{"compound": "BaGe3O9Zr", "space_group": "No. 188", "method": "r2SCAN", "net magnetization [μB per atom]": 0.0}
{"compound": "Li2Mg4O5", "space_group": "P-3m1", "method": "HSE06", "net magnetization [μB per atom]": 0.0}
{"compound": "Na3As", "space_group": "P63/mmc", "method": "r2SCAN+rVV10", "formation enthalpy [eV per atom]": -0.5, "experiment": "formation enthalpy = -205.02 kJ/mol (single crystal, 298.15 K)"}
{"compound": "mercury(II) bromide", "space_group": "No. 164", "method": "r2SCAN+rVV10", "net magnetization [μB per atom]": 0.0}